NbCrN2 (#166); PET-OMat-S (machine-learned potential); ΔE vs. P4/mmm order -33.51 meV/atom
Eu6CdIn (P-6m2); DFT-PBEsol; atomic volume 31.1 A^3/atom
Rb6Cl5Br (#65); DFT-PBE; electron effective mass 0.35 m_0
delafossite CuYO2 (#166), uniaxial [0001] strain of -0.5%; SevenNet-0 (machine-learned potential) (remark: without LO-TO splitting); ω_max(Γ) 695 1/cm